DFT results

* SrRh2O4(010) surface (Pmmn): r2SCAN meta-GGA (remark: may be polar) γ_surf 1.87 J/m²
* Sc6Mg2C(100) surface (Fm-3m): r2SCAN+rVV10 γ_surf 1.30 J/m²
* TeSe5(20-1) surface (C2): r2SCAN+rVV10 γ_surf 0.24 J/m²
* RbTmBr4(100) surface (C2/c): r2SCAN+rVV10 γ_surf 0.10 J/m²
* HfWRe(211) surface (Imma): r2SCAN meta-GGA γ_surf 3.23 J/m²
* Zr32C31 (Pm-3m), (100) surface: r2SCAN meta-GGA γ_surf 1.68 J/m²
* Ta8Sn(2-1-13) surface (R-3): r2SCAN meta-GGA γ_surf 2.38 J/m²
* Mg2Al2O5(301) surface (Ima2): r2SCAN+rVV10 γ_surf 1.66 J/m²
* PrIn2Sn(001) surface (P4/mmm): r2SCAN meta-GGA γ_surf 0.75 J/m²
* MgCu4Sn (F-43m), (331) surface: r2SCAN meta-GGA γ_surf 1.46 J/m²
* Ag2HgSnTeSe3 (P1), (010) surface: r2SCAN meta-GGA γ_surf 0.24 J/m²
* LaTiSbO6(10-11) surface (P312): r2SCAN meta-GGA γ_surf 0.98 J/m²